First-principles data

KNaH₂Te₂ (Pm), +3.6% [010] uniaxial strain by HSE06@PBE → calculated VBM–CBM gap 2.85 eV
RbBiO2 (R-3m) by SevenNet-l3i5 (machine-learned potential) → Voigt–Reuss–Hill shear modulus 31.08 GPa, Hill Young's modulus E_H 80.27 GPa, elastic modulus C11 124.5 GPa, elastic modulus C12 45.34 GPa, elastic modulus C13 36.37 GPa, elastic modulus C33 97.61 GPa
PtIr₃Ge₂Si₂ (Amm2) by MACE-MPA-0 (machine-learned potential) → compression modulus 185 GPa
MgZrH₃ (magnesium zirconium hydride) (Cmcm) by PBE → density of states within about 0.2 eV of the Fermi energy 0.264 states/eV per atom
Cr2Fe2C (P4/mmm), +2% uniaxial strain along [001] by LDA (remark: doubtful: the average over energy may be far from the value at the Fermi level itself, and can even change the other way) → density of states within about 0.2 eV of the Fermi energy 0.898 states/eV per atom
scandium sesquioxide (R-3c) by PBE (remark: doubtful: it includes the strain energy of another functional's geometry) → E_form -3.51 eV atom⁻¹; vs experimental value: Sc2O3 (C-type (bcc), Ia-3): formation enthalpy -1909 kJ/mol (298.15 K)
ordered AlAs₀.₅Sb₀.₅ (R3m), (10-10) biaxial strain, ε = +2.4% by LDA → mean atomic volume 26.1 Å³/atom
Sr₂ZrHfO₆ (strontium zirconium hafnium oxide) (P4/mmm) by PBE → E_form -3.32 eV atom⁻¹
ordered In₀.₁₂₅Al₀.₈₇₅N (Cm) by LDA (remark: doubtful: it includes the strain energy of another functional's geometry) → E_form -1.55 eV atom⁻¹
InGaAl₂N₄ (indium gallium aluminum nitride) (P3m1), -0.5% [1-100] uniaxial strain by PET-OMAD-S (machine-learned potential) → strain energy per atom 0.235 meV atom⁻¹, stress along the uniaxial loading direction (positive for tension) -1.221 GPa
Fe₂Co₃Ni₃ intermetallic (R-3m) by EAM (force field) (remark: without LO-TO splitting) → highest Γ-point phonon frequency 281 cm-1
Rb₂PdF₆ (rubidium palladium fluoride) (Fm-3m), (001) biaxial strain, ε = -2% by PBEsol → strain energy per atom 1.590 meV atom⁻¹, mean in-plane stress σ_∥ (positive = tensile) -0.689 GPa